First-principles data

compound & space group & functional & lowest zone-center optical phonon frequency (negative if imaginary) [cm-1] \\
\hline
Ni2Cu3Al3 & P-6m2 & MACE-MPA-0 (machine-learned potential) & 29.79 \\
orthorhombic Co$_2$PtNi & Cmmm, no. 65 & MACE-MPA-0 (machine-learned potential) & 64.32 \\